First-principles data

Compound & Space group & Case & Theory & Remark & Result \\
\hline
Co2FeRuS5 & Pca21 & - & r²SCAN+rVV10 & - & mass density 4.77 g/cm^3; decomposition energy (negative if stable) 150 meV per atom; energy of cohesion 4.55 eV per atom \\
Nb5Si3 & P63/mcm & (10-11) surface & DFT (r2SCAN) & - & work function φ 3.88 eV \\
dysprosium vanadate (DyVO$_{4}$) & P4/nbm & - & DFT (r2SCAN) & 4f moments left out & net magnetic moment μ 0.00 μB per atom \\
CuMoNi$_{2}$ & Pmmm & - & DFT (r2SCAN) & - & enthalpy of formation 0.04 eV per atom \\